Simulation summary

When 6H-SiC (P63mc) (started as P63mc (form 1)) is calculated with DFT (LDA) (remark: doubtful: it includes the strain energy of another functional's geometry), the energy relative to the P3m1 structure is -777.9 meV/atom.